Simulation summary

With DFT (r2SCAN), we obtain for Zr6GaSi (space group Pm-3) (constrained to the Nb6GaSi lattice) an electronic density of states near the Fermi level (within about 0.2 eV) of 1.151 states/eV per atom.

With DFT (r2SCAN), we obtain for V3Zn4 (space group P6/mmm) an electronic density of states near the Fermi level (within about 0.2 eV) of 0.619 states/eV per atom.

Calculations on Mg3La (space group Pm-3m) with DFT (r2SCAN) yield an electronic density of states near the Fermi level (within about 0.2 eV) of 1.101 states/eV per atom, a ⟨vF⟩ of 3.483 10⁵ m/s, an orientationally averaged unscreened plasma frequency of 4.018 eV and a product of resistivity and electron mean free path, averaged over directions of 13.14 10⁻¹⁶ Ω m².

With PBEsol+D3(BJ), we obtain for CdSn3O4 (space group Amm2) (+2% (001) biaxial strain, out-of-plane dimension fixed) an electronic density of states near the Fermi level (within about 0.2 eV) of 0.054 states/eV per atom.

Calculations on In2BNP2 (space group Cm) (constrained to the Ga2BNP2 lattice) with rVV10 yield an electronic density of states near the Fermi level (within about 0.2 eV) of 0.053 states/eV per atom.

With LAK, we obtain for HfRh2Ga (space group I4/mmm) an electronic density of states near the Fermi level (within about 0.2 eV) of 0.254 states/eV per atom and a ⟨vF⟩ of 7.431 10⁵ m/s.

Calculations on LaPtNiZn (space group R3m) with DFT (LDA) yield an electronic density of states near the Fermi level (within about 0.2 eV) of 0.494 states/eV per atom and a ⟨vF⟩ of 4.275 10⁵ m/s.

With hybrid DFT (HSE06), we obtain for Y2AuCu (space group P4/mmm) an electronic density of states near the Fermi level (within about 0.2 eV) of 0.511 states/eV per atom, a ⟨vF⟩ of 5.934 10⁵ m/s, an arithmetic mean of the Voigt and Reuss shear moduli of 36.03 GPa, a polycrystalline Young's modulus (Hill) of 93.85 GPa, a C11 of 126.5 GPa and a C12 of 54.81 GPa.